Computed values

SiGe7 (space group P3m1); rSCAN (remark: doubtful: it includes the strain energy of another functional's geometry); ΔE$_{f}$ 0.01 eV/atom